First-principles data

r²SCAN run on a-InGaZnO4 obtained at a quenching rate of 3 K ps⁻¹, Ga atom (bonded to 4 O; 3.63 Å from the defect) at an O vacancy (charge 0; the missing O was bonded to 1 In and 2 Ga; nearest metals Ga at 1.7 Å, In at 1.9 Å, Ga at 2.4 Å, In at 3.3 Å and Ga at 3.4 Å) (remark: such values missed their lab check; a learned potential made the glass) finished: ⁷¹Ga NMR quadrupolar coupling parameter C_Q = 18.0 MHz, asymmetry parameter η of the electric field gradient tensor = 0.60
HSE06 run on alpha-quartz SiO2 (P3221), F dopant on an O site, total magnetization (μB): 1 for q = 0, 0 for q = -1, metastable minimum for q = -1 (remark: one charge is never the lowest (negative U); such values missed their lab check) finished: photoluminescence linewidth at 0 K for recombination of a valence-band hole with the defect in charge state -1 = 0.70 eV